First-principles data

At the HISS level, the (11-20) surface of Ba2CaAu (R3m) (6.7 Å film) shows a computed band gap E_g of 0.0 eV.
At the HSE06 level, Bi3SbW2O12 (Cm) shows a computed band gap E_g of 2.8 eV.
According to LDA, a slab model of the (110) surface of KNa2Sb (ca. 8 Å thick, outermost sodium exchanged for indium) has a computed band gap E_g of 0.0 eV.
According to LDA, Ti3Ir2NiSi3 (P-62m) has a computed band gap E_g of 0.0 eV.
According to PBEsol, Ca3MgIn (Cmcm) has a computed band gap E_g of 0.0 eV.
At the LDA level, BeTlBr3 (C2/m) shows a computed band gap E_g of 3.4 eV.
According to HSE06, the (110) surface of ZrRh5In4 (P4/mmm) (4.6 Å film) has a computed band gap E_g of 0.0 eV.
At the r²SCAN level, Ti4TaMo3C6 (P1) shows a computed band gap E_g of 0.0 eV.